Within LAK on r²SCAN geometries, an In atom (neighbours O at 2.14, 2.17, 2.18, 2.18, 2.19 and 2.29 Å; nearest metal In at 3.22 Å; 3.72 Å from the defect) at interstitial H (charge 0; as H on metal; nearest metals Zn at 1.9 Å, In at 2.7 Å, Ga at 2.9 Å, Ga at 3.2 Å and In at 3.2 Å) in InGaZnO4 with an amorphous structure (remark: a learned potential made the glass; the structure isn't a minimum in HSE06; this form is never the stable one in HSE06) is found to have a site-projected s spin magnetisation (PAW sphere) of -0.001 electrons, a p-projected spin density integrated over the atomic PAW sphere of -0.001 electrons and a d-orbital spin population in the atom's PAW sphere of 0.001 electrons.